monoclinic CoFeTbCaSi4(201) surface [P2_1/m] by r2SCAN -> surface energy 1.39 J/m²
rhombohedral Zn8Cd7GdSbTe7Se8(10-11) surface [R3m] by r²SCAN+rVV10 (remark: perhaps lowered by a distortion) -> surface energy 0.60 J/m²
CuAl3O6 [Cm], (20-1) surface by r²SCAN+U -> surface energy 1.18 J/m²
orthorhombic ZnK2S2(010) surface [Ibam] by r2SCAN -> surface energy 0.23 J/m²
monoclinic Al5LiSb4Te2(110) surface [C2] by r²SCAN+rVV10 -> surface energy 0.63 J/m²
orthorhombic Zn3Ni2La(010) surface [Amm2], no spin by r2SCAN -> surface energy 1.12 J/m²
rhombohedral Mo2B9P13(0001) surface [R3m] by r2SCAN (remark: may be polar) -> surface energy 1.82 J/m²
tetragonal Sc34SrO3N32(001) surface [I4/m] by r2SCAN -> surface energy 1.02 J/m²
tetragonal ZnPt2Mg(112) surface [I4/mmm] by r2SCAN -> surface energy 1.42 J/m²
tetragonal In2LiAsSe2(001) surface [I-4m2] by r²SCAN+rVV10 -> surface energy 0.48 J/m²
La3SbTe3 [P213], (211) surface by r²SCAN+rVV10 (remark: may be polar) -> surface energy 0.90 J/m²
tetragonal V4Ag2CaO12(201) surface [P4/nbm] by r2SCAN -> surface energy 0.63 J/m²
tetragonal CoZn2CuS4(102) surface [I-42m] by r2SCAN -> surface energy 0.62 J/m²
tetragonal BiSnGa(105) surface [I4mm] by RPBE -> surface energy 0.21 J/m²
hexagonal Al2Ta3Ti5B8C2(0001) surface [P6_3/mmc] by r2SCAN -> surface energy 2.45 J/m²
cubic InBiBa2O6(110) surface [Fm-3m] by r2SCAN -> surface energy 1.20 J/m²
orthorhombic Au5La2Ge3(211) surface [Ibam] by r2SCAN -> surface energy 0.90 J/m²
hexagonal WHf2C3(10-14) surface [P6_3/mmc] by r2SCAN -> surface energy 2.77 J/m²
hexagonal Ru6WSi(30-31) surface [P-6m2] by r2SCAN -> surface energy 2.66 J/m²
MnCo5Pt4 [Cmcm], (100) surface by r2SCAN -> surface energy 2.04 J/m²
PbCdO3·H2O [Amm2], (101) surface by r2SCAN (remark: may be polar) -> surface energy 0.80 J/m²
BAs [R-3m], (01-15) surface by r²SCAN+rVV10 -> surface energy 1.61 J/m²
rhombohedral Au2Pt3La(11-20) surface [R3m] by r2SCAN -> surface energy 1.36 J/m²
monoclinic CdCu2Ge3S8(11-1) surface [C2] by r2SCAN (remark: perhaps lowered by a distortion) -> surface energy 0.38 J/m²
La2Ti3O9 [P2/m], (001) surface by r2SCAN -> surface energy 1.19 J/m²
Zr2Sn [P63/mmc], (0001) surface by r2SCAN -> surface energy 1.60 J/m²
orthorhombic MoWZr(013) surface [Imma] by r2SCAN -> surface energy 2.90 J/m²
La2ScGaO6 [P21/c], (11-2) surface by r2SCAN (remark: perhaps lowered by a distortion) -> surface energy 1.20 J/m²
orthorhombic GaHf(101) surface [Cmcm] by r2SCAN -> surface energy 1.76 J/m²
triclinic C12As4N12BrF31(01-1) surface [P1] by r²SCAN+rVV10 -> surface energy 0.11 J/m²
Be3TaN3 [P63/mmc], (10-13) surface by r2SCAN (remark: may be polar) -> surface energy 2.01 J/m²
monoclinic WTiKCs4O3F9(110) surface [Pm] by r2SCAN (remark: perhaps lowered by a distortion) -> surface energy 0.21 J/m²